Calculated properties

At the r2SCAN ΔSCF on r2SCAN+rVV10 geometries level, a C atom (bonded to H and 2 C; one of 3 alike) of intact adsorbed pyridine on F-capped Si(111) with F bonded 1:1 to the top-layer Si atoms (at a coverage of 0.87/nm²) (remark: not checked against measurements; an idealized termination; less sure, as electrons probably drifted into a level that the hole pulls down) shows a shift in C 1s binding energy relative to C with H and 2 C neighbours in gas-phase pyridine, averaged over 3 such atoms of 1.10 eV and a final-state (screening) part of the C 1s shift (relative to C bonded to H and 2 C in gaseous pyridine, a mean over 3 such atoms) of -1.49 eV.
According to transition-state theory on RPBE//r2SCAN+rVV10, the etch step PF3(g) → F (on 1 In) + PF2 (on 1 As) (PF3 breaking its P-F bond) on unpassivated InAs(110) surface (1.57 nm² slab model) (remark: not checked against measurements; the saddle may be that of another motion) has a log10(r/s⁻¹) for barrier crossing per vacant site from the gas at 1 Torr and 25 °C of -13.6, a log10(r/s⁻¹) for barrier crossing per vacant site from the gas at 1 Torr and 250 °C of -7.2 and a log10(r/s⁻¹) for barrier crossing per vacant site from the gas at 1 Torr and 600 °C of -3.5.
According to PBEsol on r2SCAN geometries, interstitial Re in MoSi2 in I4/mmm (remark: not checked against measurements; may not be converged with the cell's size; it pushes an atom of Mo off its site) has a dissolution energy of Re, referenced to bulk Re of 7.61 eV.
At the PBEsol level, the band of the C-C stretch of CH3 bonded to C (mixed with the N-C stretch of CH2 bonded to C and N; rock of CH3 bonded to C; the lower in wavenumber of 2 such; 3 modes per cell) at the reacting site after the step N-H* + Hf(NEtMe)4 → N-Hf(NEtMe)3* + HNEtMe on AlN(10-10), with one NH2 on each top Al and one H on each top N (0.9 nm² cell) (remark: the product may have lower forms) shows an avg. bond length (stretching bonds) of 1.524 Å.
At the r2SCAN with semicore states level, an In atom (bonded to 5 O at 2.10 to 2.20 Å) in am-In2O3 (pristine, quenched model 6) (remark: such values missed their lab check, which had only other elements; a learned potential made the glass) shows a ¹¹⁵In quadrupolar coupling constant C_Q of -200 MHz.
According to HSE06 on r2SCAN geometries, an O atom (bonded to 2 Ga and 1 Zn; 3.30 Å from the defect) at an O vacancy holding one H (charge -1; as H on metal; the missing O was bonded to 2 In and 2 Zn; nearest metals In at 2.2 Å, In at 2.3 Å, Zn at 2.4 Å, Ga at 2.9 Å and Zn at 3.0 Å) in In-Ga-Zn oxide (amorphous, 2:1:3 metal atomic ratio) (remark: such values missed their lab check; a learned potential made the glass; it may ionize in a larger cell; metals trap two of the electrons, and in HSE06 such forms are almost never as stable as charge +1) has a ¹⁷O QCC (C_Q) of 5.69 MHz.
At the r2SCAN+rVV10 level, a Pca2_1 Hf0.5Zr0.5O2 (111) slab in vacuum (5 cation layers) (c-axis polarization, alternating hafnium and zirconium planes, uptake of 4 H2O per face, negative face gaining 1 H⁺ from the positive face, both per 45 Å² cell) (remark: not checked against measurements) shows a τ⊥ (surface stress normal to the 7.14 Å cell edge, tension positive) of 0.74 N/m.
According to PBEsol ΔSCF on r2SCAN geometries, Zr replacing Ga in cubic gallium monophosphide (charge +1, atom: P with 3 Ga at 2.38 Å and 1 Zr at 2.51 Å, 2.5 Å from the defect) (remark: such values missed their lab check, which had only other elements; one k-point can split like atoms by about 0.3 eV) has a P 2p core-level binding energy shift from the defect-free crystal of 0.10 eV.
According to rev-vdW-DF2, the band of the C-C stretch of CH3 bonded to C (mixed with the N-C stretch of CH2 bonded to C and N; rock of CH3 bonded to C; the lower in wavenumber of 2 such; one mode per cell) at the reacting site before the step O-H* + O-Hf(NEtMe)3* → (O)2Hf(NEtMe)2* + HNEtMe (earlier: Hf(NEtMe)4 binds at O-H and loses NEtMe as HNEtMe) on amorphous SiO2 surface carrying 4.1 × 10¹⁴ OH/cm² (A_cell = 1.5 nm²) (remark: not checked against measurements; one small patch, and a learned potential made the glass) has a surface-normal component of the infrared intensity per cell of 35 km/mol.
At the PBEsol ΔSCF on r2SCAN+rVV10 geometries level, a surface Ti atom (bonded to 6 O; 1.5 Å below the adsorbate-free surface's top heavy atom) beside intact adsorbed BuPO3H2 on hydroxylated (001) surface of anatase TiO2 with 4.7 terminal OH groups per nm² (at a coverage of 0.78/nm²) (remark: its lab check passed, but had no case like this; the real surface's full reconstruction is left out; less sure for a transition metal in a compound) shows a ΔEB(Ti 2p3/2) relative to the substrate line of -0.41 eV.
At the r2SCAN+rVV10 level, titanium-substituted rock-salt MgO with 2 Mg vacancies, 2 Ti for Mg per 16 formula units (lowest-energy configuration found, zero stress, space group C2/m, pseudocubic axes with a ≤ b ≤ c) (remark: this method missed its lab check) shows an ω_soft (E ∥ a) of 212 cm^-1, a soft-mode frequency ωs in the b direction of 256 cm^-1, a frequency of the soft mode polarized along c of 225 cm^-1, a fraction of the a-axis ionic permittivity due to the soft mode of 0.10, a b-axis soft-mode contribution normalized to the b-axis ionic dielectric constant of 0.36 and a proportion of the ionic dielectric response along c arising from the soft phonon of 0.11.
According to PBEsol, monoclinic ZrO2, space group P21/c, doped with terbium (18.8% of cation sites) and containing 4.69% compensating oxygen vacancies (zero pressure, one Zr26Tb6O61 SQS) (remark: not checked against measurements) has a min(apc, bpc, cpc) of 5.205 Å, an intermediate pseudocubic lattice parameter of 5.233 Å and a long-axis lattice parameter of the pseudocubic cell of 5.339 Å.